* CuGaTiTe3 (P21/m): r²SCAN+rVV10 magnitude of e²qQ/h at the Ga site 14.6 MHz, highest-frequency Ga NQR line 7.94 MHz, electric field gradient V_zz at Ti -1.91 ×10²¹ V/m², Ti quadrupolar asymmetry parameter η_Q 0.22, magnitude of e²qQ/h at the Ti site 11.4 MHz, highest-frequency Ti NQR line 2.43 MHz
* NaMoO8P2 (P212121, no. 19): r²SCAN+U magnitude of e²qQ/h at the Mo site 0.415 MHz, highest-frequency Mo NQR line 0.112 MHz
* LaAu2Zn3 (P6/mmm): r2SCAN magnitude of e²qQ/h at the Zn site 10.7 MHz, highest-frequency Zn NQR line 3.00 MHz
* NbHf2Se6 (C2/m, no. 12): r²SCAN+rVV10 magnitude of e²qQ/h at the Nb site 47.1 MHz, highest-frequency Nb NQR line 7.60 MHz
* CrMn2Tl3Se6 (C2/m, no. 12): r2SCAN magnitude of e²qQ/h at the Cr site 2.22 MHz, highest-frequency Cr NQR line 1.11 MHz
* In2ZrMg (P4/mmm, no. 123): r2SCAN magnitude of e²qQ/h at the Zr site 1.65 MHz, highest-frequency Zr NQR line 0.496 MHz, electric field gradient V_zz at In 13.4 ×10²¹ V/m², In quadrupolar asymmetry parameter η_Q 0.76, magnitude of e²qQ/h at the In site 250 MHz, highest-frequency In NQR line 39.7 MHz
* NiFeY2C (P4/mmm, no. 123): r2SCAN magnitude of e²qQ/h at the Ni site 2.01 MHz, highest-frequency Ni NQR line 1.01 MHz, electric field gradient V_zz at C -2.41 ×10²¹ V/m², C quadrupolar asymmetry parameter η_Q 0.00
* LaCeVN4 (Cmcm): r2SCAN magnitude of e²qQ/h at the V site 8.24 MHz, highest-frequency V NQR line 1.77 MHz
* NaSr3CoO6 (R-3c): r²SCAN+U magnitude of e²qQ/h at the Sr site 66.6 MHz, highest-frequency Sr NQR line 11.0 MHz, electric field gradient V_zz at Co -17.2 ×10²¹ V/m², Co quadrupolar asymmetry parameter η_Q 0.00, magnitude of e²qQ/h at the Co site 174 MHz, highest-frequency Co NQR line 37.4 MHz
* CoTi3Zr3As2 (P-62m, no. 189): r2SCAN magnitude of e²qQ/h at the Ti site 10.9 MHz, highest-frequency Ti NQR line 2.14 MHz, electric field gradient V_zz at Co 5.79 ×10²¹ V/m², Co quadrupolar asymmetry parameter η_Q 0.00, magnitude of e²qQ/h at the Co site 58.8 MHz, highest-frequency Co NQR line 12.6 MHz
* RuMoTi2 (P4/mmm, no. 123): r2SCAN magnitude of e²qQ/h at the Mo site 0.879 MHz, highest-frequency Mo NQR line 0.264 MHz, electric field gradient V_zz at Ru 3.05 ×10²¹ V/m², Ru quadrupolar asymmetry parameter η_Q 0.00, magnitude of e²qQ/h at the Ru site 34.0 MHz, highest-frequency Ru NQR line 10.2 MHz
* RhGaCa2O6 (P21/c, no. 14): r2SCAN magnitude of e²qQ/h at the Ga site 6.17 MHz, highest-frequency Ga NQR line 3.50 MHz, electric field gradient V_zz at Rh 6.07 ×10²¹ V/m², Rh quadrupolar asymmetry parameter η_Q 0.62
* SrIrN (P42/mmc): r2SCAN magnitude of e²qQ/h at the N site 2.35 MHz, highest-frequency N NQR line 1.78 MHz
* ThPuS4 (P4/mmm): r2SCAN magnitude of e²qQ/h at the S site 3.82 MHz, highest-frequency S NQR line 1.95 MHz
* RbYZnCl6 (P-31c): r²SCAN+rVV10 magnitude of e²qQ/h at the Cl site 11.1 MHz, highest-frequency Cl NQR line 6.33 MHz
* Cr2MnLi3Se6 (C2/m, no. 12): r2SCAN magnitude of e²qQ/h at the Cr site 2.08 MHz, highest-frequency Cr NQR line 1.06 MHz
* AlGa3Zn4La2 (P-4m2, no. 115): r2SCAN magnitude of e²qQ/h at the Al site 9.58 MHz, highest-frequency Al NQR line 2.87 MHz
* SrNi2Cu3 (P6/mmm): r2SCAN magnitude of e²qQ/h at the Ni site 6.89 MHz, highest-frequency Ni NQR line 3.44 MHz, electric field gradient V_zz at Cu 4.93 ×10²¹ V/m², Cu quadrupolar asymmetry parameter η_Q 0.62, magnitude of e²qQ/h at the Cu site 26.2 MHz, highest-frequency Cu NQR line 13.9 MHz
* HoNi2Ge2 (I4/mmm): r2SCAN magnitude of e²qQ/h at the Ge site 35.1 MHz, highest-frequency Ge NQR line 5.86 MHz
* K2TiH2F8 (P21/c): r2SCAN magnitude of e²qQ/h at the Ti site 27.3 MHz, highest-frequency Ti NQR line 5.84 MHz, electric field gradient V_zz at H 3.04 ×10²¹ V/m², H quadrupolar asymmetry parameter η_Q 0.01, magnitude of e²qQ/h at the H site 0.210 MHz, highest-frequency H NQR line 0.158 MHz
* Ga2ZnCl6 (C2/c, no. 15): r²SCAN+rVV10 magnitude of e²qQ/h at the Ga site 52.1 MHz, highest-frequency Ga NQR line 27.3 MHz
* Sn3Ir4Sr2Ge (P-4m2, no. 115): r2SCAN magnitude of e²qQ/h at the Ge site 23.7 MHz, highest-frequency Ge NQR line 3.95 MHz
* Ga3Ni4Sr2Ge (P-4m2, no. 115): r2SCAN magnitude of e²qQ/h at the Ge site 29.3 MHz, highest-frequency Ge NQR line 4.89 MHz
* ZnNa2K2As2 (R-3m, no. 166): r²SCAN+rVV10 magnitude of e²qQ/h at the Na site 3.66 MHz, highest-frequency Na NQR line 1.83 MHz, electric field gradient V_zz at Zn -15.6 ×10²¹ V/m², Zn quadrupolar asymmetry parameter η_Q 0.00, magnitude of e²qQ/h at the Zn site 46.1 MHz, highest-frequency Zn NQR line 13.8 MHz
* Mn2BaCsI8 (P-3, no. 147): r²SCAN+U+rVV10 magnitude of e²qQ/h at the Ba site 34.4 MHz, highest-frequency Ba NQR line 17.2 MHz, electric field gradient V_zz at Mn -1.12 ×10²¹ V/m², Mn quadrupolar asymmetry parameter η_Q 0.00, magnitude of e²qQ/h at the Mn site 8.90 MHz, highest-frequency Mn NQR line 2.67 MHz
* Zn7NiLa2 (P-4m2, no. 115): r2SCAN magnitude of e²qQ/h at the Ni site 14.7 MHz, highest-frequency Ni NQR line 7.33 MHz
* Be2LiAsH2 (P21/m, no. 11): r2SCAN magnitude of e²qQ/h at the Be site 0.243 MHz, highest-frequency Be NQR line 0.124 MHz, electric field gradient V_zz at As 1.44 ×10²¹ V/m², As quadrupolar asymmetry parameter η_Q 0.36, magnitude of e²qQ/h at the As site 10.8 MHz, highest-frequency As NQR line 5.53 MHz
* BaCuScSe3 (Cmcm): r2SCAN magnitude of e²qQ/h at the Cu site 3.02 MHz, highest-frequency Cu NQR line 1.58 MHz, electric field gradient V_zz at Sc 0.77 ×10²¹ V/m², Sc quadrupolar asymmetry parameter η_Q 0.41, magnitude of e²qQ/h at the Sc site 4.09 MHz, highest-frequency Sc NQR line 0.861 MHz
* MgAlO5As (C2/c, no. 15): r2SCAN magnitude of e²qQ/h at the Al site 21.1 MHz, highest-frequency Al NQR line 6.27 MHz, electric field gradient V_zz at As 2.08 ×10²¹ V/m², As quadrupolar asymmetry parameter η_Q 0.88, magnitude of e²qQ/h at the As site 15.7 MHz, highest-frequency As NQR line 8.79 MHz
* Rh3Mg2Sc (P-3m1, no. 164): r2SCAN magnitude of e²qQ/h at the Mg site 0.551 MHz, highest-frequency Mg NQR line 0.165 MHz
* Pd6Ca2SiB (R-3m, no. 166): r2SCAN magnitude of e²qQ/h at the B site 0.059 MHz, highest-frequency B NQR line 0.029 MHz
* BaLaFe2O6 (Fm-3m): r²SCAN+U magnitude of e²qQ/h at the La site 0.644 MHz, highest-frequency La NQR line 0.138 MHz, electric field gradient V_zz at O 9.51 ×10²¹ V/m², O quadrupolar asymmetry parameter η_Q 0.52, magnitude of e²qQ/h at the O site 5.88 MHz, highest-frequency O NQR line 1.68 MHz